{"compound": "BaBiO2Br", "space_group": "I4mm", "method": "LDA", "average high-frequency dielectric constant": 5.112, "mean long-wavelength refractive index": 2.261, "refractive index difference ne − no": -0.250}
{"compound": "BaHfAs2O8", "space_group": "P-3", "method": "PBEsol", "VRH shear modulus G [GPa]": 28.24, "Young's modulus (Voigt–Reuss–Hill average) [GPa]": 66.06, "elastic tensor component C11 [GPa]": 63.76, "elastic tensor component C12 [GPa]": 0.15, "elastic tensor component C13 [GPa]": 28.47}
{"compound": "ZnGa2Se2S2", "space_group": "C2", "method": "r²SCAN+D4", "hole effective mass mh* harmonically averaged over directions [m₀]": 0.430, "energy relative to the composition-weighted average of ZnGa2Se4 and ZnGa2S4 in their I-42m forms [meV atom⁻¹]": 4.191}
{"compound": "La3YS6", "space_group": "P3m1", "method": "PBEsol", "elastic Debye temperature θD [K]": 239.2}